Q: What does r2SCAN+D3(BJ)+SOC give for a nanosheet of I7 Ta3 Te1 [P6_3mc, no. 186] (1 layer) (remark: doubtful)?
A: The orientationally averaged effective hole mass (harmonic average) is 1.834 mₑ.

Q: What does GGA-PBEsol give for the (11-20) facet of Co1 Pt2 Rh1 [R-3m, no. 166] (9.4 Å film)?
A: The electronic density of states near the Fermi level (within about 0.2 eV) is 1.535 states/eV per atom, the spin polarisation near the Fermi level is -12.08 % and the largest single-site spin moment (m_max) is 2.067 Bohr magnetons.